Simulation summary

| Compound | Space group | Theory | Remark | E_f [eV per atom] |
|---|---|---|---|---|
| orthorhombic MnSeO4 | Pnma | r2SCAN+rVV10 | not the ground state; doubtful: it includes the strain energy of another functional's geometry | -1.25 |
| PtSn4 | Ccce | PET-OMat-S (machine-learned potential) | - | -0.29 |